Within DFT-HSE06, rhombohedral Sb₂ScAlO₆ (R3m) (remark: doubtful: it includes the strain energy of another functional's geometry) is found to have a mixing energy relative to SbAlO₃ and SbScO₃ in the R3m structure of 16.51 meV atom⁻¹.